Within LAK on r2SCAN geometries, an O atom (bonded to 1 In and 3 Zn; 3.78 Å from the defect) at an O vacancy (charge +2; the missing O was bonded to 1 Ga and 2 Zn; nearest metals Zn at 1.9 Å, Zn at 2.1 Å, Ga at 2.6 Å, Ga at 3.1 Å and Zn at 3.2 Å) in amorphous oxide with a metal composition of In:Ga:Zn = 1:1:2 (remark: such values missed their lab check; a learned potential made the glass) is found to have a C_Q(¹⁷O) of -3.22 MHz.

Within LC-ωPBE-D3(BJ)/SMD//B3LYP-D4 with no outer waters, the reaction [Fe(H2O)6]³⁺ + C2H3N4⁻ ⇌ [Fe(C2H4N4)(OH)(H2O)4]²⁺ + H2O in aqueous solution (ligand, in any protonation state: 3-amino-1,2,4-triazole) (remark: the same calculation in ωB97M-V/SMD missed its lab check; the method's mean absolute error on like measurements is 8.8 log units) is found to have a lg K for complex formation at 25 °C of 30.3.

Within ωB97M-V//r2SCAN+rVV10, the reaction N-H* + SiMe3(NMe2) → N-SiMe3* + HNMe2 (SiMe3(NMe2) = (dimethylamino)trimethylsilane) on dimerized Si(100)-(2×1) slab bearing one NH2 per dimer along one side of the row and one H per dimer along the other (lateral cell area: 1.18 nm²) (remark: not checked against measurements) is found to have an E(adsorbed products) − E(separated reactants) of -0.84 eV, a ΔE_r for non-interacting reactants going to non-interacting products of -0.40 eV and a by-product desorption energy of 0.44 eV.

Within r2SCAN+rVV10, Mo6 cluster adsorbed on monolayer MoTe2 (remark: this method missed its lab check; reactions weren't searched for, so a lower one may exist) is found to have an energy of the configuration with broken surface bonds relative to the lowest-energy intact one of -1.32 eV.

An O atom (neighbours In at 2.05 Å (which has 4 O), In at 2.14 Å (4 O), In at 2.24 Å (6 O), In at 2.51 Å (6 O); 1.92 Å from the defect) at an O vacancy holding one H (charge -1; as H on metal; the missing O was bonded to 3 In; nearest metals In at 1.8 Å, In at 1.9 Å, In at 2.2 Å, In at 3.5 Å and In at 3.5 Å) in amorphous In2O3 was studied in LAK on r2SCAN geometries (remark: such values missed their lab check; a learned potential made the glass; it may ionize in a larger cell; metals trap two of the electrons, and in HSE06 such forms are almost never as stable as charge +1), where its C_Q(¹⁷O) equals 3.69 MHz and its electric-field-gradient (EFG) asymmetry η equals 0.33.

Within ωB97M-V/C-PCM//B3LYP-D4, the aqueous oxidation of the Si-Si bond of SiH2(OH)-Si(GeH3)3 (a cluster model of SiGe) by peracetic acid (stepwise oxidation mechanism, 3 additional explicit waters, etchant concentration 1 mol/L) (remark: this method missed its lab check) is found to have a maximum Gibbs energy rise from the reactants or any minimum to a later transition state at 25 °C of 92.0 kJ/mol and a log10 of the pseudo-first-order Eyring rate constant per bond in s⁻¹ at 25 °C and 1 mol/L etchant of -3.3.

wurtzite-phase GaN ((0001)-oriented film, +3% biaxial strain) was studied in r2SCAN+rVV10 (remark: not checked against measurements), where its thickness-mode electromechanical coupling coefficient kt² equals 3.8 %.

Within harmonic transition-state theory on r2SCAN+rVV10//rev-vdW-DF2, the reaction Ti(CH3NCH2)(N(CH3)2)3* → Ti(N(CH3)2)3* + CH3NCH2* on Si-terminated C54-TiSi2(111) (remark: the same calculation in rev-vdW-DF2 missed its lab check on barriers; the surface itself rearranges) is found to have a base-10 logarithm of the forward reaction rate constant in s⁻¹ at 200 °C of 1.8, a base-10 logarithm of the forward reaction rate constant in s⁻¹ at 300 °C of 3.7, a base-10 logarithm of the forward reaction rate constant in s⁻¹ at 400 °C of 5.1 and a base-10 logarithm of the per-site reverse rate constant in s⁻¹ at 300 °C and unit coverages of -1.9.

solid Zr(C7H13N2)2(NMe2)2 (C7H13N2 has SMILES CN=C(C)C=C(C)[N-]C) (4 formula units per primitive cell of the P21/c molecular crystal) was studied in rev-vdW-DF2, where its density equals 1.342 g/cm^3 and its lattice repeat distance along the unique axis equals 13.181 Å.

Within r2SCAN-D4//ωB97X-D3(BJ), gaseous CrOCl (name: chlorooxochromium) (remark: not checked against measurements) is found to have a vertical ionization energy of 9.29 eV, an EA_v of 1.62 eV, an adiabatic electron affinity EA_ad of 1.84 eV and a vertical detachment energy of the anion of 2.06 eV.

ullmannite-type PdSSb (after r2SCAN structural relaxation) was studied in PBEsol, where its resistivity–mean free path product, constant-λ approximation equals 30.0 ×10⁻¹⁶ Ω m².

m-phase Hf0.5Zr0.5O2 with P21/c symmetry (film constrained in plane to the (111) net of the polar phase, biaxially strained by +2%, own lowest-energy orientation, alloy modeled by one Hf16Zr16O64 SQS) was studied in HSE06 on r2SCAN+rVV10 geometries (remark: not checked against measurements), where its relative energy with respect to the ferroelectric Pca2_1 film equals -10.6 meV per formula unit.

Within scalar-relativistic CCSD(T), a free pair of neutral palladium and iridium atoms (lowest electronic state found, relative to the separated-atom limit) (remark: not checked against measurements; lacks spin-orbit coupling, which matters here) is found to have a pair interaction energy at an interatomic distance of 1.1 Å of 156.9 eV, a pair interaction energy at an interatomic distance of 1.2 Å of 97.94 eV, a pair interaction energy at an interatomic distance of 1.3 Å of 61.41 eV, a pair interaction energy at an interatomic distance of 1.4 Å of 37.81 eV, a pair interaction energy at an interatomic distance of 1.5 Å of 22.84 eV and a pair interaction energy at an interatomic distance of 1.6 Å of 13.41 eV.

Within r²SCAN, the titanium-silicon pair (Ti_{Si}–Si_{N}) in β-N4Si3 (P63/m) (charge +3, Cs symmetry, atom: the defect's Si, with 4 N and 1 Si as neighbours) is found to have a highest local vibrational mode (LVM) frequency with only this atom allowed to move of 706 cm-1, a second-highest vibrational wavenumber from the single-atom partial Hessian (all other atoms frozen) of 579 cm-1 and a lowest principal Einstein frequency of the atom with the rest of the lattice held fixed of 451 cm-1.

An O atom (bonded to 3 In and 1 Ga; to 1 In, 1 Ga and 1 Zn without the defect; 3.98 Å from the defect) at interstitial H (charge -1; as H on metal; nearest metals Zn at 1.7 Å, In at 1.9 Å, Ga at 2.4 Å, Zn at 3.2 Å and In at 3.3 Å) in amorphous oxide with a metal composition of In:Ga:Zn = 3:1:2 was studied in r²SCAN (remark: not checked against measurements; a learned potential made the glass; usually not the lowest form at this charge; without the cell's charged background, about 0.2 eV higher per unit of positive charge; with the core hole its sign may differ), where its initial-state O 1s core-level binding energy shift relative to the O average in the defect-free film equals 0.09 eV and its defect-induced initial-state shift in the O 1s binding energy of the same atom equals 0.01 eV.

Within CCSD(T)//PBE0-D3(BJ), the gas-phase reaction BiH2(SiH3) → BiH2 + SiH3 (remark: not checked against measurements) is found to have a DH_298 (bond dissociation enthalpy) of 215.9 kJ/mol.